crystal & space group & method & result \\
\hline
NbInS$_{2}$ & No. 187 & r²SCAN & ε$_{2}$^inter(0.5 eV) 53; ε$_{2}$^inter(0.75 eV) 38; ε$_{2}$^inter(1 eV) 33; ε$_{2}$^inter(1.25 eV) 16; ε$_{2}$^inter(1.5 eV) 6.5; ε$_{2}$^inter(2 eV) 11 \\
In$_{2}$Ag & No. 65 & r²SCAN & ε$_{2}$^inter(0.5 eV) 54; ε$_{2}$^inter(0.75 eV) 62; ε$_{2}$^inter(1 eV) 42; ε$_{2}$^inter(1.25 eV) 41; ε$_{2}$^inter(1.5 eV) 34; ε$_{2}$^inter(2 eV) 20 \\
ordered Zr$_{0.25}$Ti$_{0.75}$Ru & No. 47 & r²SCAN & ε$_{2}$^inter(3 eV) 28; ε$_{2}$^inter(5 eV) 16 \\
SnIr2Te6 & C2/m & r2SCAN+rVV10 & ε$_{2}$^inter(0.5 eV) 20; ε$_{2}$^inter(0.75 eV) 19; ε$_{2}$^inter(1 eV) 20; ε$_{2}$^inter(1.25 eV) 17; ε$_{2}$^inter(1.5 eV) 16; ε$_{2}$^inter(2 eV) 17 \\
La$_{6}$P$_{2}$Se$_{3}$S & No. 12 & r2SCAN+rVV10 & ε$_{2}$^inter(3 eV) 4.1; ε$_{2}$^inter(5 eV) 6.8 \\
GaMoHf & No. 74 & r²SCAN & ε$_{2}$^inter(0.5 eV) 59; ε$_{2}$^inter(0.75 eV) 33; ε$_{2}$^inter(1 eV) 30; ε$_{2}$^inter(1.25 eV) 31; ε$_{2}$^inter(1.5 eV) 32; ε$_{2}$^inter(2 eV) 24 \\
ZnCu$_{3}$Pt$_{2}$ & No. 11 & r²SCAN & ε$_{2}$^inter(3 eV) 10; ε$_{2}$^inter(5 eV) 6.0 \\
GaLaCa & No. 194 & r²SCAN & ε$_{2}$^inter(0.5 eV) 29; ε$_{2}$^inter(0.75 eV) 24; ε$_{2}$^inter(1 eV) 23; ε$_{2}$^inter(1.25 eV) 30; ε$_{2}$^inter(1.5 eV) 34; ε$_{2}$^inter(2 eV) 23 \\